When a chlorine interstitial defect in calcium lanthanum aluminum oxide (CaLaAl3O7) [P2_1] is calculated with the study of a defect (r2SCAN, against HSE06's band edges), the defect's formation energy in mid-gap, under the growth that favours it is 2.44 eV and the mid-gap cost of interstitial Cl from its element is 0.73 eV.
We ran r2SCAN+rVV10 on YSc3O6 [Ia-3] and found that its density is 4.24 g/cm³, its energy above competing phases is 32 meV/atom and its cohesive energy is 7.29 eV/atom.
When intermetallic Y2Co2In [Cmmm] is calculated with r²SCAN, the energy of formation is -0.34 eV per atom.
When the (001) surface of tetragonal BaWO4 is calculated with r2SCAN+rVV10, the semilocal electron affinity is 2.15 eV and the semilocal ionisation energy is 7.35 eV.
We ran r2SCAN+rVV10 on Ag2CdSnTe3Se [Cm] and found that its volume is 31.8 Å³ per atom.
We ran PBEsol on the (10-11) surface of titanium nickel silicide (Ti2Ni3Si) [P6_3/mmc] (spin polarisation off) and found that its work function is 3.87 eV.
When AgSi23O48 [P1] is calculated with r²SCAN, the calculated band gap is 0.94 eV.
We ran r2SCAN+D4 on Nb2BS [P63/mmc] and found that its density is 6.74 g/cm³, its energy above competing phases is -22 meV/atom and its states at Fermi level is 0.32 per eV per atom.
We ran r²SCAN on tantalum molybdenum boride (TaMo2B2) [P4/mbm] and found that its energy of formation is -0.50 eV per atom.
When calcium zinc fluoride (CaZn2F6) [P-31m] is calculated with r²SCAN, the volume is 13.0 Å³ per atom.
We ran r²SCAN on intermetallic Mn3Ni7 [C2/m] and found that its bulk modulus is 180 GPa.
We ran r²SCAN on rubidium silver oxide (RbAgO2) [Cmcm] and found that its net moment is 0.00 μB per atom.